Computed values

formula	space group	system	functional	remark	result	measured
MoZr4CN4	Imm2	-	N12	-	density of states within about 0.2 eV of the Fermi level 0.384 states/eV per atom	-
CuLaGe	P-6m2	-	DFT (r2SCAN)	-	lattice constant a 4.239 Å; lattice constant c 4.250 Å; density 6.907 g/cm³; mean distance to the nearest neighbour 2.712 Å; shortest distance from La to its first shell of neighbours 3.241 Å; longest distance from La to its first shell of neighbours 3.241 Å	-
Mn6Te5S	R32	-	SevenNet-0 (machine-learned potential)	not the ground state; without LO-TO splitting	highest zone-center phonon frequency 175 cm-1	-
Cd2Cu2Ba2Te5	P1	at 1.5 GPa	DFT (r2SCAN)	-	volume 30.6 Å³/atom	-
NiAg8	I4/mmm	+4.5% shear strain between [001] and [100]	WC	-	density of states within about 0.2 eV of the Fermi level 0.345 states/eV per atom	-
MoTaN	P4/nmm	+2% uniaxial strain along [001]	DFT-LDA	-	density of states within about 0.2 eV of the Fermi level 0.263 states/eV per atom	-
Hg4La2Ba	Immm	-	MGGAC	-	density of states within about 0.2 eV of the Fermi level 0.920 states/eV per atom	-
Te2Se	P63mc	+3% uniaxial strain along [0001]	HSE06+D3	-	calculated smallest direct gap 0.991 eV; energy relative to the unstrained cell 1.354 meV/atom; uniaxial stress, positive in tension 0.501 GPa	-
hexagonal VSi2	-	-0.5% biaxial strain in the (11-20) plane	DFT (r2SCAN)	-	strain normal to the (11-20) plane 0.166 %	-
K2ScH5	P4/mmm	-	DFT-LDA	-	shear modulus (Hill average) 10.52 GPa; Young's modulus (Hill average) 26.30 GPa; elastic constant C11 32.71 GPa; elastic constant C12 2.91 GPa; elastic constant C13 6.85 GPa	-
Al3Co6MoHf2	P4/mmm	-	PBEsol+DMFT	-	largest lasting moment of a d shell in the paramagnet 0.670 μB; largest instantaneous moment of a d shell 1.803 μB; mass enhancement of the quasiparticles 1.729	-
Mo4TaSe10	P1	at 3 GPa	r²SCAN+D3(BJ)	-	volume 19.5 Å³/atom	-
MnRb2CsO4	I-42m	-	TASK	-	calculated band gap 1.93 eV	-
Al5Cu3NiRh	P4mm	-2% biaxial strain in the (100) plane	DFT (PBEsol)	-	volume 12.6 Å³/atom	-
AlCu5Ni6	Immm	-2% uniaxial strain along [010]	DFT (PBEsol)	-	density of states within about 0.4 eV of the Fermi level 1.099 states/eV per atom; energy relative to the unstrained cell 0.978 meV/atom; uniaxial stress, positive in tension -1.296 GPa	-
V2CrTe4	Cm	-	BEEF-vdW	-	density of states within about 0.2 eV of the Fermi level 0.657 states/eV per atom; spin polarisation near the Fermi level 8.48 %; largest spin moment on one atom 2.923 μB	-
AuPdSb4	P4/mmm	-	HSEsol	-	density of states within about 0.2 eV of the Fermi level 0.296 states/eV per atom	-
Al12WTa3	Immm	+2% biaxial strain in the (001) plane	SevenNet-l3i5 (machine-learned potential)	-	energy relative to the unstrained cell 8.317 meV/atom; mean in-plane stress, positive in tension 4.154 GPa	-
RuCuCe2Si2	P-4m2	+1.5% biaxial strain in the (001) plane	TASK	-	calculated band gap 0.00 eV	-
Ru7Ag	Fm-3m	-	N12	-	volume 13.8 Å³/atom	-
Ca2MnO4	I4/mmm	-	DFT (PBEsol)	not the ground state	density of states within about 0.2 eV of the Fermi level 0.210 states/eV per atom; spin polarisation near the Fermi level 99.19 %; largest spin moment on one atom 2.281 μB	ordered moment 2 μB (tetragonal, for Mn, 4.2 K)
AlZnRh2Fe2Ti2	P-4m2	-	PET-OMat-S (machine-learned potential)	-	volume 13.3 Å³/atom	-
Hf4ZrS10	C2/m	+4.5% shear strain between [010] and [001]	r²SCAN+D3(BJ)	-	mean distance to the nearest neighbour 2.521 Å; shortest distance from Zr to its first shell of neighbours 2.537 Å; longest distance from Zr to its first shell of neighbours 2.577 Å	-
PtCo2	P-3m1	+2% biaxial strain in the (0001) plane	DFT (PBEsol)	-	density of states within about 0.2 eV of the Fermi level 0.910 states/eV per atom; mean Fermi velocity 3.819 10⁵ m/s; spin polarisation near the Fermi level -61.02 %; largest spin moment on one atom 1.787 μB; orbital moment of the most magnetic element 0.093 μB; energy relative to the unstrained cell 14.83 meV/atom	-
AgPd5AlGa	I4mm	-	DFT (r2SCAN)	-	volume 14.9 Å³/atom	-
SnTa	F-43m	-	hybrid DFT (HSE06)	-	calculated band gap 0.00 eV	-
VHfSb	I4/mmm	+1% biaxial strain in the (110) plane, other dimensions held	DFT (r2SCAN)	-	mean distance to the nearest neighbour 2.815 Å; shortest distance from Sb to its first shell of neighbours 2.782 Å; longest distance from Sb to its first shell of neighbours 2.960 Å	-
LaCsOTe	R3m	-	DFT (PBEsol)	doubtful	mean electronic relative permittivity 6.640; long-wavelength refractive index (mean over directions) 2.577	-
K2SeF2Cl4	I4/mmm	-	hybrid DFT (HSE06)	-	calculated smallest direct gap 3.737 eV; hole mass (harmonic mean over directions) 1.630 m_e	-
Ag2AlGaSe4	I-4	-	PET-MAD-S 1.6 (machine-learned potential)	-	volume 24.7 Å³/atom	-
MoIrO5	Amm2	at 8 GPa	DFT (r2SCAN)	-	calculated band gap 0.00 eV	-
Pb5BaO6	C2/m	-	vdW-DF3-opt1	-	calculated smallest direct gap 0.993 eV	-